{"formula": "Hg₂Cd₄SeTe₅", "sg": "P3m1, No. 156", "xc": "DFT (LDA)", "energy of formation [eV/atom]": -0.20}
{"formula": "W₂STeSe₂", "sg": "Cm, No. 8", "xc": "DFT (LDA)", "remark": "doubtful: it includes the strain energy of another functional's geometry", "energy of formation [eV/atom]": -0.54}